Simulation summary

formula & space group & method & result \\
\hline
Sr$_{2}$Hg & I4/mmm & linear response in PBEsol & electron-phonon coupling λ 0.26 \\
ScZr$_{2}$In & P4/mmm & r²SCAN & formation energy -0.29 eV per atom \\
Na$_{3}$Cu$_{4}$S$_{4}$ & P2/m & GGA-PBEsol & density 3.93 g/cm³; states at Fermi level 0.33 per eV per atom \\
LiHg2S2I & Cmc21 & r²SCAN & formation energy -0.61 eV per atom \\
LiThCuP$_{2}$ & P3m1 & r²SCAN & formation energy -1.04 eV per atom \\
CsPdCl3 & Ibam & r²SCAN & formation energy -1.35 eV per atom \\
ScCl3 & R-3 & HSE06 & theoretical band gap 5.23 eV \\
Na2PtS2 & Cmc21 & r2SCAN, of the electrons alone & birefringence 0.813 \\